According to DFT-PBEsol, a (001)-oriented FeB-type titanium monosilicide surface (film thickness 9.9 Å) has a surface energy γ of 2.70 J/m2.
At the DFT-r2SCAN level, a (100)-oriented molybdenum diphosphide surface (space group C2/m) (film thickness 14.7 Å) (remark: doubtful: it includes the strain energy of another functional's geometry) shows a surface energy γ of 1.55 J/m2.
According to DFT-PBE, a (110)-oriented Co2Cu surface (space group I4/mmm) (film thickness 7.2 Å) has a surface energy γ of 2.06 J/m2.
According to DFT-PBEsol, the (11-20) surface of Ti2Pt2GeSi (space group R3m) (8.3 Å film) has a surface energy γ of 2.21 J/m2.
At the DFT-PBEsol level, a (100)-oriented zirconium silicon telluride surface (space group P4/nmm) (film thickness 7.4 Å) shows a surface energy γ of 1.58 J/m2.
According to DFT-r2SCAN, a (11-20)-oriented ordered ZnSe0.5S0.5 surface (space group P3m1) (film thickness 5.8 Å) has a surface energy γ of 0.45 J/m2.
At the SevenNet-0 (machine-learned potential) level, a (010)-oriented Zr2Ti2CrN5 surface (space group Immm) (film thickness 8.7 Å) shows a surface energy γ of 1.14 J/m2.
At the LAK level, the (001) surface of BiAsO4 (space group I41/a) (8.7 Å film) (remark: doubtful: it includes the strain energy of another functional's geometry) shows a surface energy γ of 0.66 J/m2.
According to DFT-PBEsol, a (110)-oriented β-mercuric sulfide surface (space group F-43m) (film thickness 4.2 Å) has a surface energy γ of 0.18 J/m2.
According to DFT-r2SCAN, a (010)-oriented ordered Ta0.5Nb0.5P surface (space group Pc) (film thickness 14.1 Å) has a surface energy γ of 2.32 J/m2.
At the vdW-DF-cx level, a (001)-oriented hexagonal lanthanum(III) oxide surface (space group P-3m1) (film thickness 12.1 Å) (remark: doubtful: it includes the strain energy of another functional's geometry) shows a surface energy γ of 1.00 J/m2.
According to MACE-MPA-0+D3(BJ) (machine-learned potential), a (0001)-oriented ScInO3 surface (space group R-3) (film thickness 9.6 Å) has a surface energy γ of 1.66 J/m2.
According to SevenNet-l3i5 (machine-learned potential), a (010)-oriented ordered Hf0.5Zr0.5O2 surface (space group P21/m) (film thickness 7.1 Å) has a surface energy γ of 0.88 J/m2.
According to DFT-r2SCAN, a (100)-oriented Li2Sn5 surface (space group P4/mbm) (film thickness 5.1 Å) (remark: doubtful: it includes the strain energy of another functional's geometry) has a surface energy γ of 0.46 J/m2.
According to r²SCAN+rVV10, a (10-10)-oriented Mn3Ir surface (space group P63/mmc) (film thickness 8.9 Å) (remark: doubtful) has a surface energy γ of 3.34 J/m2.
At the MS2 level, the (11-20) surface of Ga2AlP3 (space group P3m1) (5.7 Å film) (remark: doubtful: it includes the strain energy of another functional's geometry) shows a surface energy γ of 0.99 J/m2.